Calculated properties

* rhombohedral BaSr2Cu [No. 160], neutral missing Sr atom (site 2 of 2), 28-atom cell, from the pure elements: PET-MAD-S 1.6 (machine-learned potential) ΔE_f 0.96 eV
* orthorhombic AuAsTe [No. 29], neutral missing Te atom, 24-atom cell, from the pure elements: r2SCAN+rVV10 (remark: doubtful: it includes the strain energy of another functional's geometry) ΔE_f 2.38 eV